DFT results

crystal  case  method  l = 1 component of the spin population in the atom's PAW sphere [electrons]
alpha-aluminium oxide  substitutional Pt on the Al site, charge -1, spin 1, about C3 symmetry, nucleus: O with 3 Al at 1.81 to 1.95 Å and 1 Pt at 2.22 Å, 2.22 Å from the atom with the most spin, mean of 3 alike  HSE06 hybrid DFT  0.084
baddeleyite-type hafnium dioxide  substitutional La on the Hf site paired with substitutional F on the O site, charge +1, spin 1/2, on the O site with 3 Hf at a mean 2.08 Å, about C1 symmetry, nucleus: O with 2 Hf at 2.04 to 2.11 Å, 1 O at 2.09 Å and 1 La at 2.35 Å, with the most spin  HSE06 hybrid DFT  0.423
AlN (aluminum nitride)  substitutional Tc on the Al site, charge +1, spin 1/2, about Cs symmetry, nucleus: N with 3 Al at 1.90 to 1.92 Å and 1 Tc at 1.96 Å, 1.96 Å from the atom with the most spin, mean of 2 alike  HSE06 hybrid DFT  0.006